Simulation summary

Ba$_3$CaPd$_2$O$_6$ (C2, no. 5) was studied in r2SCAN, where its ΔH$_{mix}$ relative to Ba$_2$PdO$_3$ (Immm) and Ca$_2$PdO$_3$ (Immm) equals 30.16 meV per atom.